First-principles data

At the B2GP-PLYP-D3(BJ)//ωB97X-D3(BJ) level, gas-phase dissociative attachment (e + LaI2(OH) → OH + LaI2⁻) (remark: not checked against measurements) shows a thermodynamic threshold energy at 0 K of 3.85 eV.

According to r2SCAN-D4//ωB97X-D3(BJ), electron-induced heterolytic cleavage of gas-phase TeBr into the Te cation and the Br anion (remark: not checked against measurements) has a thermodynamic threshold energy at 0 K of 8.04 eV.

At the r2SCAN-D4//ωB97X-D3(BJ) level, the gas-phase dissociative electron attachment e⁻ + GeMe2(vinyl) → GeMe(vinyl) + CH3⁻ (remark: not checked against measurements) shows a thermodynamic threshold energy at 0 K of 2.14 eV.

At the r2SCAN-D4//ωB97X-D3(BJ) level, dissociative ionization of gaseous MoF2(OH) into MoF(OH) + F⁺ + 2 e⁻ by electron impact (remark: not checked against measurements) shows a thermodynamic threshold energy at 0 K of 23.06 eV.

According to ωB97M-V//ωB97X-D3(BJ), the gas-phase dissociative electron attachment e⁻ + ZnFBr → ZnF + Br⁻ (remark: not checked against measurements) has a thermodynamic threshold energy at 0 K of 0.56 eV.

At the r2SCAN-D4//ωB97X-D3(BJ) level, SH⁻ formation from gaseous ZrH3(SH) by electron-induced ion-pair dissociation, leaving ZrH3⁺ (remark: not checked against measurements) shows a thermodynamic threshold energy at 0 K of 9.31 eV.

At the PBE0-D3(BJ)//ωB97X-D3(BJ) level, the gas-phase ion-pair formation e⁻ + Ge(vinyl)2 → Ge(vinyl)⁺ + C2H3⁻ + e⁻ (remark: not checked against measurements) shows a thermodynamic threshold energy at 0 K of 9.49 eV.

According to B2GP-PLYP-D3(BJ)//ωB97X-D3(BJ), the gas-phase dissociative ionization e⁻ + Ir(CO)(PF3) → Ir(CO)⁺ + PF3 + 2 e⁻ (remark: not checked against measurements) has a thermodynamic threshold energy at 0 K of 10.68 eV.

According to PBE0-D3(BJ)//ωB97X-D3(BJ), the gas-phase dissociative electron attachment e⁻ + Hf(O)H2 → Hf(O)H + H⁻ (remark: not checked against measurements) has a thermodynamic threshold energy at 0 K of 2.28 eV.

According to ωB97M-V//ωB97X-D3(BJ), dissociative ionization of gas-phase CFBr by electron impact to give CF⁺ + Br + 2e⁻ has a thermodynamic threshold energy at 0 K of 11.75 eV.

According to CCSD(T)//ωB97X-D3(BJ), the gas-phase electron-impact dissociative ionization e + In(SH)3 → In(SH)2⁺ + SH + 2e (remark: not checked against measurements) has a thermodynamic threshold energy at 0 K of 10.25 eV.

According to PBE0-D3(BJ)//ωB97X-D3(BJ), the gas-phase dissociative ionization e⁻ + disilazane → SiH3NHSiH2 + H⁺ + 2 e⁻ (remark: not checked against measurements) has a thermodynamic threshold energy at 0 K of 17.29 eV.

According to PBE0-D3(BJ)//ωB97X-D3(BJ), the neutral O loss channel in DEA to gaseous WOF4(AsH3) leaving WF4(AsH3)⁻ as a loosely bound complex (remark: not checked against measurements) has a thermodynamic threshold energy at 0 K of 5.32 eV.

At the B2GP-PLYP-D3(BJ)//ωB97X-D3(BJ) level, the gas-phase dissociative ionization e⁻ + AlMe2(CH2tBu) → AlMe(CH2tBu) + CH3⁺ + 2 e⁻ (remark: not checked against measurements) shows a thermodynamic threshold energy at 0 K of 13.21 eV.

According to B2GP-PLYP-D3(BJ)//ωB97X-D3(BJ), the gas-phase ion-pair formation e⁻ + SiF3(OSiMe3) → SiF3⁻ + OSiMe3⁺ (rearranged) + e⁻ (remark: not checked against measurements) has a thermodynamic threshold energy at 0 K of 9.90 eV.

At the PBE0-D3(BJ)//ωB97X-D3(BJ) level, the gas-phase dissociative ionization e⁻ + Cu(acac)(NCMe) → Cu(acac) + MeCN⁺ + 2 e⁻ (NCMe: acetonitrile, acac: acetylacetonato) (remark: not checked against measurements) shows a thermodynamic threshold energy at 0 K of 13.02 eV.

According to ωB97M-V//ωB97X-D3(BJ), the gas-phase dissociative electron attachment e⁻ + Ir(hfac)(CO)2 → Ir(CO)2 + hfac⁻ (hfac: hexafluoroacetylacetonato) (remark: not checked against measurements) has a thermodynamic threshold energy at 0 K of 0.53 eV.

According to r2SCAN-D4//ωB97X-D3(BJ), free-electron attachment to gas-phase As(SH) producing the atomic arsenic anion and neutral SH (remark: not checked against measurements) has a thermodynamic threshold energy at 0 K of 1.76 eV.

According to PBE0-D3(BJ)//ωB97X-D3(BJ), the gas-phase ion-pair formation e⁻ + As(SH) → As⁺ + SH⁻ + e⁻ (remark: not checked against measurements; an atom's spin-orbit lowering may be too small) has a thermodynamic threshold energy at 0 K of 10.22 eV.

According to CCSD(T)//ωB97X-D3(BJ), the gas-phase dissociative electron attachment e⁻ + MoO(OMe) → MoO⁻ + OCH3 (remark: not checked against measurements; some of this molecule's thresholds have a large triples correction; a ground state's spin is unsure) has a thermodynamic threshold energy at 0 K of 3.39 eV.

According to B2GP-PLYP-D3(BJ)//ωB97X-D3(BJ), dissociative electron attachment to gas-phase Si(O)HBr yielding O⁻ and SiHBr (remark: not checked against measurements) has a thermodynamic threshold energy at 0 K of 4.65 eV.

At the B2GP-PLYP-D3(BJ)//ωB97X-D3(BJ) level, the gas-phase dissociative electron attachment e⁻ + SnH(OMe)2 → Sn(OMe)2 + H⁻ (remark: not checked against measurements) shows a thermodynamic threshold energy at 0 K of 0.25 eV.

At the r2SCAN-D4//ωB97X-D3(BJ) level, the gas-phase ion-pair formation e⁻ + GaCpMe → GaMe⁺ + Cp⁻ + e⁻ (remark: not checked against measurements) shows a thermodynamic threshold energy at 0 K of 7.40 eV.

According to ωB97M-V//ωB97X-D3(BJ), the gas-phase ion-pair formation e⁻ + Mo(NtBu)2H → Mo(NtBu)H⁻ + NtBu⁺ (rearranged) + e⁻ (remark: not checked against measurements; a ground state's spin is unsure) has a thermodynamic threshold energy at 0 K of 9.77 eV.

At the ωB97M-V//ωB97X-D3(BJ) level, gas-phase dissociative attachment (e + Si(SiH3)F3 → SiH3 + SiF3⁻) (remark: not checked against measurements) shows a thermodynamic threshold energy at 0 K of 1.06 eV.

According to CCSD(T)//ωB97X-D3(BJ), the gas-phase dissociative electron attachment e⁻ + MgCl(SH) → Mg(SH) + Cl⁻ (remark: not checked against measurements) has a thermodynamic threshold energy at 0 K of 1.26 eV.

According to r2SCAN-D4//ωB97X-D3(BJ), the gas-phase dissociative ionization e⁻ + Ge(tBu)Cl3 → Ge(tBu)Cl2 + Cl⁺ + 2 e⁻ (remark: not checked against measurements) has a thermodynamic threshold energy at 0 K of 16.94 eV.

At the B2GP-PLYP-D3(BJ)//ωB97X-D3(BJ) level, OH⁻ formation from gaseous Ru(OH)2 by electron-induced ion-pair dissociation, leaving Ru(OH)⁺ (remark: not checked against measurements) shows a thermodynamic threshold energy at 0 K of 9.88 eV.

At the CCSD(T)//ωB97X-D3(BJ) level, the gas-phase dissociative electron attachment e⁻ + BHMeCl → BMeCl + H⁻ (remark: not checked against measurements) shows a thermodynamic threshold energy at 0 K of 3.71 eV.

According to B2GP-PLYP-D3(BJ)//ωB97X-D3(BJ), H⁻ formation from gaseous BH(CO) by electron-induced ion-pair dissociation, leaving B(CO)⁺ (remark: not checked against measurements) has a thermodynamic threshold energy at 0 K of 12.52 eV.

At the ωB97M-V//ωB97X-D3(BJ) level, the gas-phase dissociative electron attachment e⁻ + Ni(CO)2(SMe2) → Ni(CO)2⁻ + Me2S (remark: not checked against measurements; the double hybrid and the other functionals disagree) shows a thermodynamic threshold energy at 0 K of 0.60 eV.

According to ωB97M-V//ωB97X-D3(BJ), the gas-phase dissociative ionization e⁻ + Ti(NH2)2(NMe2) → Ti(NH2)2 + NMe2⁺ + 2 e⁻ (remark: not checked against measurements; unsure, as CCSD(T) disagrees; a ground state's spin is unsure; the ion is taken intact, though it has a lower isomer) has a thermodynamic threshold energy at 0 K of 12.36 eV.